CeSe₂Cl₂ in No. 12
functional: r2SCAN+rVV10
principal EFG component V_zz at the Cl site: 3.49 ×10²¹ V/m²
asymmetry parameter η of the Cl EFG tensor: 1
size of the Cl NMR quadrupolar coupling C_Q: 6.89 MHz
highest Cl NQR frequency: 3.98 MHz

Ba2GaAl4Si3 in P-4m2
functional: r2SCAN
CIELAB lightness L*: 79
redness (a*): -2
colour coordinate b*: 0.00
chroma in the CIE L*a*b* colour space: 2

GdOI in No. 129
functional: r2SCAN+rVV10
occupation n_5p per I atom: 5.3
mean energy of the filled iodine 5p states measured from the valence band edge: -1.40 eV

Ag₃Fe(AsO₄)₂ in No. 12
functional: r2SCAN+U
average Ag Bader charge: 0.70 e
average Fe Bader charge: 2.02 e
average As Bader charge: 2.80 e
average O Bader charge: -1.22 e

Rb₂GdInO₄ in No. 164
functional: r2SCAN
electron DOS mass m_de: 0.55 mₑ
effective density of states in the conduction band at 300 K: 1e+19 cm⁻³
energy separation to the next conduction band of the same spin: 1.70 eV
effective mass of holes: 2.5 mₑ
DOS effective mass m*_DOS (holes): 4.1 mₑ
effective valence band density of states (300 K): 2.1e+20 cm⁻³

CsCl-type LiPb
functional: r2SCAN
average Li Bader charge: 0.87 e
average Pb Bader charge: -0.87 e

FrGa₃I₈ in No. 12
functional: r2SCAN+rVV10
average Bader volume of Fr: 47.3 Å^3
average Bader volume of Ga: 18.5 Å^3
average Bader volume of I: 51.7 Å^3

Sc₈C₅ in No. 12
functional: r2SCAN
ρλ along the worst axis: 90.0 ×10⁻¹⁶ Ω m²

Sc6Rh5Al in Immm
functional: r2SCAN
CIELAB lightness L*: 69
redness (a*): 8
colour coordinate b*: 10
chroma in the CIE L*a*b* colour space: 13

CuSO4·5H2O in P-1
functional: r2SCAN+rVV10
stiffness coefficient c11: 78.5 GPa
stiffness coefficient c12: 40.4 GPa
stiffness coefficient c13: 29.8 GPa
stiffness coefficient c22: 73.6 GPa
stiffness coefficient c23: 25.7 GPa
stiffness coefficient c33: 41.0 GPa

Ni₂GeTe in No. 59
functional: r2SCAN
unscreened intraband plasma energy: 4.98 eV
unscreened plasma energy (minimum over polarisation directions): 4.73 eV
energy of the lowest plasmon mode: 18.45 eV
Q_LSP (−ε′/ε″) at 633 nm: 0.57
absorptance averaged over the solar spectrum in the opaque limit: 36 %
T_lum (film thickness 10 nm): 33 %

Pt₂RhGa in No. 123
functional: r2SCAN
C_abs/V of a small sphere in water (400–700 nm): 11 μm²/μm³
C_abs/V of a small sphere in water (700–1350 nm): 4.5 μm²/μm³